{"formula": "ZnNiCo3O8", "sg": "Cm, No. 8", "xc": "r²SCAN+U", "theoretical min. direct gap [eV]": 0.93}
{"formula": "SrBeCm2O5", "sg": "C2, No. 5", "xc": "HSE06", "theoretical min. direct gap [eV]": 5.19}